Q: What does r2SCAN give for KScSnF6 (space group P3)?
A: The mean atoms-in-molecules (AIM) charge on K is 0.91 e, the mean atoms-in-molecules (AIM) charge on Sc is 2.23 e, the mean atoms-in-molecules (AIM) charge on Sn is 1.63 e and the mean atoms-in-molecules (AIM) charge on F is -0.80 e.